First-principles data

When the reaction CH3C(C)CC(CH3)CHO* → CH3C(C)CC(CH3)CO* + H* on Ru(10-11) is calculated with harmonic transition-state theory on RPBE//rev-vdW-DF2, the lg(k_fwd/s⁻¹) at 200 °C is 12.4, the lg(k_fwd/s⁻¹) at 300 °C is 12.6, the lg(k_fwd/s⁻¹) at 400 °C is 12.7 and the log10 of the reverse rate constant in s⁻¹ at 300 °C, per site at unit coverages is 7.2.
When the surface reaction CH₃OH(ads) + F(ads) → CH₃O(ads) + HF(ads) on Mo(111) is calculated with harmonic transition-state theory on rev-vdW-DF2 (remark: this method missed its lab check on barriers; a lower minimum lies just before the saddle), the log10 of the forward reaction rate per site in s⁻¹ at unit coverages and 200 °C is 8.7, the log10 of the forward reaction rate per site in s⁻¹ at unit coverages and 300 °C is 9.4 and the log10 of the forward reaction rate per site in s⁻¹ at unit coverages and 400 °C is 9.8.
When the reaction Rh(acac)(CO)2* + O* → Rh(CH3C(O)CHC(CH2)O)(CO)2* + OH* on Rh(111) (acac: acetylacetonate) is calculated with harmonic transition-state theory on rev-vdW-DF2 (remark: this method missed its lab check on barriers; the barrier may be too low, as DFT didn't follow the whole path), the log10 of the forward reaction rate per site in s⁻¹ at unit coverages and 200 °C is 4.0, the log10 of the forward reaction rate per site in s⁻¹ at unit coverages and 300 °C is 5.5, the log10 of the forward reaction rate per site in s⁻¹ at unit coverages and 400 °C is 6.6 and the log10 of the reverse rate constant in s⁻¹ at 300 °C, per site at unit coverages is 4.0.
We ran harmonic transition-state theory on optB88-vdW//rev-vdW-DF2 on the reaction SiF* → F* + Si* on Ru/Si-terminated CsCl-type RuSi(110) (remark: the same calculation in rev-vdW-DF2 missed its lab check on barriers) and found that its lg(k_fwd/s⁻¹) at 200 °C is 2.6, its lg(k_fwd/s⁻¹) at 300 °C is 4.3, its lg(k_fwd/s⁻¹) at 400 °C is 5.5 and its log10 of the reverse rate constant in s⁻¹ at 300 °C, per site at unit coverages is 11.0.
When the reaction Mo(NH)(CO)* → Mo(NH)* + CO* on Mo/N-terminated β-Mo2N(001) is calculated with harmonic transition-state theory on rev-vdW-DF2 (remark: this method missed its lab check on barriers; an earlier saddle may be higher), the lg(k_fwd/s⁻¹) at 200 °C is 6.8, the lg(k_fwd/s⁻¹) at 300 °C is 7.9 and the lg(k_fwd/s⁻¹) at 400 °C is 8.7.